According to SevenNet-l3i5 (machine-learned potential), WV4Ti (F-43m) (+2% biaxial strain in the (001) plane) (remark: without LO-TO splitting) has a highest-frequency Γ mode without LO–TO splitting of 267 cm^-1.

According to DFT (PBEsol), Rh2LaAsP (I4mm) has a lowest zone-center optical phonon frequency (negative if imaginary) of 104.2 cm^-1, a ρph(300 K) in the ab plane of 99.66 micro-ohm cm, a phonon-limited resistivity along the c axis at 300 K of 51.85 micro-ohm cm, a λep of 1.355 and an electron mean free path at 300 K of 1.972 nm.

At the optB88-vdW level, Al5N2P2As (R3m) (-2% uniaxial strain along [1-100]) shows an electronic DOS in a window of about ±0.2 eV centered on the Fermi energy of 0.044 states/eV per atom.

At the r²SCAN+rVV10 level, MnPbCs2Br6 (P-3m1) (remark: doubtful) shows a directional harmonic mean hole mass ⟨1/mh*⟩⁻¹ of 1.680 mₑ.

According to DFT (r2SCAN), MoNb5 (Cmmm) (-1.2% uniaxial strain along [010]) has a lowest zone-center optical phonon frequency (negative if imaginary) of 123.2 cm^-1.

According to DFT (r2SCAN), PbZnF6 (R-3) (+1% uniaxial strain along [1-100]) has a theoretical Eg^dir of 2.543 eV.

At the HSE12 level, CdZn2S3 (Cc) shows a largest normal-mode wavenumber at the simulation cell's Brillouin-zone center of 326.9 cm^-1.

According to DFT (r2SCAN), RhCoBaGe2 (I-4m2) has a ρph(300 K) in the ab plane of 30.00 micro-ohm cm, a phonon-limited resistivity along the c axis at 300 K of 13.31 micro-ohm cm, a λep of 0.141 and an electron mean free path at 300 K of 15.10 nm.